DFT results

Formula, System, Functional, Remark, Result
Ca₂SnO₄ (010) (Pbam)/LaRhO₃ (110) (Pnma) junction, -, r2SCAN+rVV10, -, work of separation 1.80 J/m²; shortest distance across 2.01 Å; interface dipole 1.06 eV
Sn (100) in contact with Li₃PO₄ (110) (lithiophosphate structure), -, r2SCAN+rVV10, this method failed a lab check: a work of adhesion's change between two substrates, work of separation 0.28 J/m²; work of adhesion (at most twice the metal's surface energy) 0.28 J/m²; contact angle 122 degrees
"NaTaO₃–BaTiO₃ heterointerface, pseudomorphic on SrTiO₃(001)", -, a dielectric-dependent hybrid with spin–orbit coupling, this method failed a lab check: barrier for electrons, electron barrier from the first layer into the second -0.609 eV
MgAl₂O₄ (110) (Fd3̄m) contacted by ScAl₃ (110) (Pm3̄m), -, r2SCAN+rVV10 with HSE06 band edges, this method failed a lab check: a barrier's change between two metals on one substrate, electron barrier 2.82 eV; hole barrier 4.45 eV
ZnSiAs₂ (110) (I4̄2d) on InGaP₂ (100) (P4̄m2) [zincblende (110)], -, r2SCAN+rVV10 with dielectric-dependent hybrid r2SCAN band edges, not checked against measurements, valence offset (film less substrate) 0.25 eV; conduction offset (film less substrate) 0.12 eV
"crystalline TaTi/a-Al₂O₃ gate stack, with 4.5 O/nm² at the interface", -, r2SCAN meta-GGA, a learned potential made the glass, work function of the parted electrode 4.301 eV; unrelaxed work of separation 2.590 J/m²
Cu(111) on SnO2-ended BaSnO3(001) (cubic perovskite structure), -, r2SCAN+rVV10 with HSE06 band edges, -, electron barrier 0.08 eV
W (100) (Pm3̄n)/SiO₂ (110) (I4̄2d) junction, -, r2SCAN+rVV10, -, shortest distance across 2.09 Å; interface dipole -0.79 eV
"interfacial tin impurity on silicon lattice sites, epitaxial NiSi₂(111) on Si(111), type A", impurity sheet density 1.95×10¹⁴ cm⁻², r2SCAN meta-GGA, an idealized interface; this method failed its lab check, electron barrier 0.43 eV; hole barrier 0.35 eV
"TiC contact, (111) face, on the (0001̄) face of 4H-SiC, with nitrogen on carbon sites at the interface", impurity sheet density 0.76×10¹⁴ cm⁻², r2SCAN meta-GGA, an idealized interface; this method failed its lab check on Si and Ge, segregation energy (from the interior of 4H-SiC) -1.73 eV; segregation energy (from the interior of TiC) 0.62 eV; shift of the electron barrier (doped less clean) 0.00 eV
a-Si₀.₇Hf₀.₃O₁.₇₁N₀.₁₉ in contact with AlGaAs₂, -, r2SCAN with hybrid band edges, a learned potential made the glass; this method failed its lab check, electron barrier 2.108 eV; hole barrier 3.747 eV
P6/mmm TiB2(0001) on Cmcm TiSi2(010), -, r2SCAN+rVV10, -, work of separation 5.44 J/m²; shortest distance across 2.55 Å; contact potential -0.37 eV
NaH (100) (Fm3̄m) on AlN (101̄0) (P6₃mc), -, r2SCAN+rVV10 with HSE06 band edges, -, valence offset (film less substrate) -1.10 eV; conduction offset (film less substrate) -1.85 eV
NiAl (110) in contact with TaN-terminated Ta₂N (1̄21̄1) (ε-Fe2N structure), -, r2SCAN+rVV10, -, work of separation 3.48 J/m²; work of adhesion (at most twice the metal's surface energy) 3.48 J/m²; spacing 2.12 Å
"a-SiO₂/largely crystalline HfO₂ with a layer of (Pr,Zr)Ox, Pr:Zr = 75:25", -, r2SCAN with HSE06's opening, a learned potential made the glass; 4f levels left out, calculated slab gap 4.973 eV
Hf₃Ca/a-Al₂O₃ gate stack, -, r2SCAN with HSE06 band edges, a learned potential made the glass; doubtful, hole barrier 5.062 eV
I-42d MgSiAs2(110) on P-4m2 Si3Ge(210) [diamond structure (310)], -, r2SCAN+rVV10 with HSE06 band edges, -, valence offset (film less substrate) -0.85 eV; conduction offset (film less substrate) 0.09 eV
PbSn0.75Ti0.25O3/Ba0.5Pb0.5HfO3 on PbSn0.75Ti0.25O3(001), -, a dielectric-dependent hybrid with spin–orbit coupling, this method failed a lab check: barrier for electrons, electron barrier from the first layer into the second 0.421 eV
Cu (111) in contact with BaO-terminated BaSnO₃ (001) (cubic perovskite structure), -, r2SCAN+rVV10, this method failed a lab check: a work of adhesion's change between two substrates, work of separation 0.63 J/m²; work of adhesion (at most twice the metal's surface energy) 0.63 J/m²; contact angle 131 degrees
"Hg₀.₁₈₇₅Mg₀.₈₁₂₅S–Cd₀.₁₂₅Mg₀.₈₇₅S heterointerface, pseudomorphic on GaAs(001)", -, HSE06 with spin–orbit coupling, -, electron barrier from the first layer into the second 0.549 eV; hole barrier from the first layer into the second 0.306 eV; calculated first layer's gap 3.195 eV; calculated second layer's gap 4.050 eV
Ta (100) (Im3̄m)/Ba₅Sb₄ (100) (Cmce) junction, -, r2SCAN+rVV10, -, shortest distance across 3.01 Å; interface dipole 0.23 eV
"Ni₂Si contact to Si (100), with interfacial Mg", -, r2SCAN meta-GGA, -, interface energy 1.20 J/m²
SrBi₂O₄ (100) (C2/m) on TiO₂ (101) (I4₁/amd), -, r2SCAN+rVV10 with HSE06 band edges, -, valence offset (film less substrate) 0.91 eV; conduction offset (film less substrate) 0.85 eV
YSi₂ (101̄0) (P6/mmm)/PrScO₃ (101) (Pnma) junction, -, r2SCAN+rVV10, -, shortest distance across 1.69 Å; interface dipole 2.86 eV